Simulation summary

crystal, system, method, remark, result
dissociation of adsorbed (CH3)3CNH2 into adsorbed CH3C(CH2)(CH3)NH2 and H on F-precovered Ir(111) (11.6 F atoms per nm²), slab cell with a surface area of 1.03 nm², RPBE//rev-vdW-DF2, -, "intrinsic activation energy of the surface step, from the adsorbed reactant 0.60 eV; TS energy shift, covered minus clean surface, gas-referenced -1.33 eV"
the reaction HCO* → CO* + H* on Rh(111), -, optB88-vdW//rev-vdW-DF2, the same calculation in rev-vdW-DF2 missed its lab check, "intrinsic activation energy of the surface step, from the adsorbed reactant 0.39 eV"
CH3CH2CH2CH2* ⟶ CH3CH2CH2CH* + H* at the Al-terminated (110) facet of γ-phase TiAl, -, optB88-vdW//rev-vdW-DF2, the same calculation in rev-vdW-DF2 missed its lab check, "intrinsic activation energy of the surface step, from the adsorbed reactant 0.89 eV"
SiClN(C(CH3)(NCH(CH3)2))(CH(CH3)2)* → SiN(C(CH3)(NCH(CH3)2))(CH(CH3)2)* + Cl* on the Ni/Si-terminated NiSi(111) surface, -, r²SCAN+rVV10//rev-vdW-DF2, the same calculation in rev-vdW-DF2 missed its lab check; the surface itself rearranges, "intrinsic activation energy of the surface step, from the adsorbed reactant 0.31 eV"
reaction cyclo[CH(SiCl)CHCHCHCH]* → cyclo[CH(Si)CHCHCHCH]* + Cl* on Mo/Si-terminated tetragonal MoSi2(110), -, optB88-vdW//rev-vdW-DF2, the same calculation in rev-vdW-DF2 missed its lab check; the saddle is mainly another motion than the bond's breaking, "intrinsic activation energy of the surface step, from the adsorbed reactant 0.50 eV"
"Ti(HCl)(NH2)Cl(a) → Ti(NH2)Cl(a) + HCl(a), TiN(100), N/Ti termination", -, RPBE//rev-vdW-DF2, freeing the products takes more than this barrier; a reactant or product has no intact minimum; further bonds break past the saddle; the top lies below the separated reactants or products, "intrinsic activation energy of the surface step, from the adsorbed reactant -0.03 eV"
the reaction Ir(CH2CHCH2)(CO)* → Ir(CH2CHCH2)* + CO* on Al/Ir-terminated IrAl(110), -, r²SCAN+rVV10//rev-vdW-DF2, the same calculation in rev-vdW-DF2 missed its lab check, "intrinsic activation energy of the surface step, from the adsorbed reactant 0.68 eV"
reaction Co(tmeda)* → Co(CH3N(CH2)CH2CH2N(CH3)CH3)* + H* on Al/Co-terminated CoAl(110), tmeda: tetramethylethylenediamine, RPBE//rev-vdW-DF2, may include the slab's own magnetism; the program warned about an electronic state, "intrinsic activation energy of the surface step, from the adsorbed reactant 1.17 eV"
elementary step Mo(NH2)Cl* → Mo(HCl)(NH)* on β-Mo2N(001) with Mo/N termination, -, r²SCAN+rVV10//rev-vdW-DF2, the same calculation in rev-vdW-DF2 missed its lab check; the program warned about an electronic state, "intrinsic activation energy of the surface step, from the adsorbed reactant 2.78 eV"
"NH* + * → H* + N* on Mo(110), with * a surface site", -, r²SCAN+rVV10//rev-vdW-DF2, the same calculation in rev-vdW-DF2 missed its lab check, "intrinsic activation energy of the surface step, from the adsorbed reactant 1.21 eV"
SiHCH3* dissociation to CH3* + SiH* on NbSi2(10-12)-Si, -, optB88-vdW//rev-vdW-DF2, the same calculation in rev-vdW-DF2 missed its lab check, "intrinsic activation energy of the surface step, from the adsorbed reactant 1.13 eV"
"CH3CCHCH* -> CH2CCHCH* + H* on PtSi(011) with Si termination, in the b < a < c setting", -, rev-vdW-DF2, this method missed its lab check, "intrinsic activation energy of the surface step, from the adsorbed reactant 1.14 eV"